Computed values

- Ba3Ti2O7 (Ruddlesden-Popper), at zero stress: HSE06 on r2SCAN+rVV10 geometries (remark: not checked against measurements) energy relative to 2 perovskite BaTiO3 + 1 rock-salt BaO -403.3 meV per formula unit